| Crystal | Space group | Method | Remark | Maximum zone-center phonon frequency (no LO-TO splitting) [cm-1] |
|---|---|---|---|---|
| CsMgPO4·6H2O | F-43m | r2SCAN | has imaginary modes; without LO-TO splitting | 3328 |